First-principles data

| compound | space group | system | theory | remark | log10 of the Ca tracer diffusion coefficient (or its upper bound) at 1200 K with 2% Ca vacancies, from MD with a universal interatomic potential [cm²/s] | log10 partial ionic conductivity of calcium at 1200 K with 2% of Ca sites unoccupied (MD with a universal ML force field, value or upper bound) [S/cm] |
|---|---|---|---|---|---|---|
| calcium monoaluminate (CaAl2O4) | P21/m | element: Ca, temperature: 1200, vacancies: 2 | PET-MAD, by classical dynamics | an upper limit | -6.15 | -1.26 |